vdW-DF3-opt2 predicts that Cs2F6Pb (space group P-3m1) has an electron effective mass of 0.98 m₀.
mTASK predicts that AuInS2 (space group R-3m) has an electron effective mass of 0.24 m₀.
r2SCAN predicts that K2HgSe2 (space group I4/mmm) has an electron effective mass of 0.40 m₀.
r2SCAN gives AgInSeSnTe3 (space group P1) an electron effective mass of 0.13 m₀.
r2SCAN+D3(BJ) gives S3Se3TiZr2 (space group P3m1) (remark: doubtful) an electron effective mass of 0.91 m₀.
rVV10 gives ordered GeI0.5Br1.5 (space group P-3m1) an electron effective mass of 0.33 m₀.
MS1 gives C3Lu2N6 (space group C2/m) an electron effective mass of 0.79 m₀.
HLE16 predicts that Al2Ga5InP8 (space group R3m) has an electron effective mass of 0.18 m₀.
r2SCAN predicts that AgCdLaP2 (space group P3m1) has an electron effective mass of 0.43 m₀.
r2SCAN predicts that FNbO4Zr (space group P222_1) (remark: doubtful) has an electron effective mass of 1.75 m₀.
PBEsol+D3 gives Sr2CaSbBr3 (space group P4/mmm) an electron effective mass of 0.35 m₀.
PBEsol gives Zn4Pb2Se4TeS (space group Cm) an electron effective mass of 0.32 m₀.
PBEsol gives AgCaO4Sb (space group I-4) an electron effective mass of 0.48 m₀.
r2SCAN predicts that Ag2KMg2RbTe4 (space group C222) has an electron effective mass of 0.19 m₀.
r2SCAN predicts that CaO6SeSn (space group P312) has an electron effective mass of 0.48 m₀.
rVV10 gives Mg2Cd3S2Se3 (space group R3m) an electron effective mass of 0.12 m₀.